Crystal	Symmetry	Case	Method	Remark	Fermi contact hyperfine constant of ⁷⁵As [MHz]	⁷⁵As anisotropic hyperfine constant b (A∥ = a + 2b) [MHz]
zinc-blende GaAs	F-43m	Pt on Ga's site, charge 0, spin 3/2, about Td symmetry, nucleus: As with 1 Pt at 2.44 Å and 3 Ga at 2.45 to 2.46 Å, 2.44 Å from the atom with the most spin, mean of 4 alike	HSE06	the ground state is unsure; the isotropic part lacks core polarization; in a test radical the isotropic part was over 25% off the all-electron value	64.6	22.5